alpha-alumina (R-3c), (C_O + Ge_Al) complex, charge 0, spin 1/2, about C1 symmetry, nucleus: Al with 5 O at 1.85 to 2.03 Å and 1 C at 2.00 Å, 2.0 Å from the atom with the most spin; r²SCAN on HSE06 geometries (remark: the isotropic part lacks core polarization); a_iso(²⁷Al) 23.0 MHz; b(²⁷Al) = (A_∥ − A_iso)/2 4.52 MHz
aluminum nitride, (Ca_Al + Mg_Al) complex, charge -1, spin 1/2, about Cs symmetry, nucleus: Al with 4 N at 1.89 Å, 4.15 Å from the atom with the most spin, mean of 2 alike; PBEsol on HSE06 geometries (remark: the isotropic part lacks core polarization); a_iso(²⁷Al) 0.53 MHz; b(²⁷Al) = (A_∥ − A_iso)/2 0.21 MHz